Simulation summary

Formula; Symmetry; Case; Functional; Remark; Result
Ge2TiSiO8; Pmmm, no. 47; -; LAK; -; directionally averaged hole effective mass (harmonic mean) 1.567 mₑ
HfPtSe3Te; Pm, no. 6; -; r2SCAN+D3(BJ); -; "unit-cell parameter a 6.304 angstrom; cell length b 3.779 angstrom; cell parameter along the c axis 12.44 angstrom; crystal density 8.272 g cm⁻³; mean nearest-neighbour distance 2.582 angstrom; conventional unit-cell parameter β 90.71 deg"
Co4NiCu; P-6, no. 174; Zn_Cu, site fraction 1/6; PET-OMat-S (machine-learned potential); -; energy of substitution -0.29 eV
WZ InAs; -; Ru_In, 5.56% Ru doping; DFT (r2SCAN); -; "unit-cell parameter a 4.297 angstrom; cell parameter along the c axis 7.049 angstrom; average distance from the dopant site to its 4 nearest neighbors 2.385 angstrom; volumetric strain based on volume per atom -1.085 %"
Ru2Co3 (1 1 0) surface; Immm, no. 71; 8.4 Å slab; hybrid DFT (HSE06); -; theoretical band gap E_g 0.00 eV
IrO3 (11-20) surface; R-3c, no. 167; 12.0 Å slab; MS-PBEl; -; E_vac − E_F 6.55 eV
ordered SrPtAl1.5Ga0.5Si; C2, no. 5; -; SG4; -; theoretical band gap E_g 0.00 eV
HfPtPd2 (1 0 0) surface; I4/mmm, no. 139; 7.9 Å slab; DFT (r2SCAN); -; surface energy 2.10 J/m^2
Ag2CuSbTe4 (1 0 0) surface; I-42m, no. 121; 12.4 Å slab; DFT-PBEsol; -; density of states N(E) averaged over approximately E_F ± 0.2 eV 0.450 states/eV per atom
NpB12 (0 0 1) surface; Fm-3m, no. 225; 7.4 Å slab; DFT (LDA); -; E_vac − E_F 5.35 eV
face-centered cubic Co; -; Sb_Co, site fraction 1/27; DFT (r2SCAN); -; "density of states N(E) averaged over approximately E_F ± 0.4 eV 0.796 states/eV per atom; spin polarization ratio near the Fermi energy -65.69 %; net spin magnetic moment per cell 47.18 Bohr magnetons; largest local magnetic moment (spin contribution) 1.957 Bohr magnetons"
LaFe2PN; Cmcm; Se substituting for P, 1 in 6; DFT-PBEsol; doubtful; "density of states N(E) averaged over approximately E_F ± 0.4 eV 0.765 states/eV per atom; spin polarization ratio near the Fermi energy -0.78 %; largest local magnetic moment (spin contribution) 1.324 Bohr magnetons"